gas-phase ligand exchange Ir(acac)(CO)2 + AlH3 → IrH(CO)2 + AlH2(acac), acac: acetylacetonate
functional: ωB97M-V//ωB97X-D3(BJ)
remark: not checked against measurements
molar reaction enthalpy Δ$_{r}$H at T = 298 K: -73.0 kJ mol⁻¹
ΔG of reaction at 100 °C and 1 bar: -88.7 kJ mol⁻¹
ΔG of reaction at 200 °C and 1 bar: -93.3 kJ mol⁻¹
ΔG of reaction at 300 °C and 1 bar: -98.1 kJ mol⁻¹
ΔG of reaction at 400 °C and 1 bar: -103.0 kJ mol⁻¹

gas-phase reaction Si(CH3)2(N(CH3)2)2 + HOSiH2OSiH2OH → Si(CH3)2(N(CH3)2)(OSiH2OSiH2OH) + HN(CH3)2, second reactant: a molecular model of a pair of neighbouring silanols; surface modeled: silica
functional: ωB97M-V//ωB97X-D3(BJ)
remark: not checked against measurements
molar reaction enthalpy Δ$_{r}$H at T = 298 K: -93.1 kJ mol⁻¹
ΔG of reaction at 100 °C and 1 bar: -81.9 kJ mol⁻¹
ΔG of reaction at 200 °C and 1 bar: -78.9 kJ mol⁻¹
ΔG of reaction at 300 °C and 1 bar: -75.7 kJ mol⁻¹
ΔG of reaction at 400 °C and 1 bar: -72.5 kJ mol⁻¹

gas-phase reaction Ga(hfac) + H2O → Ga(OH) + Hhfac, hfac: hexafluoroacetylacetonato
functional: r²SCAN-D4//PBE0-D3(BJ)
remark: not checked against measurements
ΔH(298 K) of reaction: 65.8 kJ mol⁻¹

the gas-phase oxidative addition IrCl3 + NH3 → IrH(NH2)Cl3
functional: PW6B95-D3(BJ)//ωB97X-D3(BJ)
remark: the same calculation in ωB97M-V missed its lab check on transition metals' reaction enthalpies; a ground state's spin is unsure; strong spin-orbit coupling is left out
molar reaction enthalpy Δ$_{r}$H at T = 298 K: -39.4 kJ mol⁻¹

gas-phase reaction CH3C(CH3)2CH3 → CH3C(CH2)(CH3)CH3 + H
functional: optB88-vdW//PBE0-D3(BJ)
remark: not checked against measurements
enthalpy change for the reaction at 298 K: 420.8 kJ mol⁻¹

the gas-phase protolysis Ga(CH3)3 + HCOOH → Ga(HCOO)(CH3)2 + CH4
functional: PBE0-D3(BJ)//ωB97X-D3(BJ)
molar reaction enthalpy Δ$_{r}$H at T = 298 K: -150.9 kJ mol⁻¹

gas-phase reaction CH2CHNCH2 → CH2CNCH2 + H
functional: CCSD(T)//PBE0-D3(BJ)
remark: not checked against measurements
enthalpy change for the reaction at 298 K: 412.2 kJ mol⁻¹

gas-phase reaction Ir(EtCp)(chd) → Ir(cyclo[C(CH2)CHCHCHCH])(chd) + CH3, chd: 1,3-cyclohexadiene
functional: PBE0-D3(BJ)
remark: not checked against measurements
enthalpy change for the reaction at 298 K: 328.5 kJ mol⁻¹
entropy change on reaction at a temperature of 298 K and a pressure of 1 bar: 173 J/(mol K)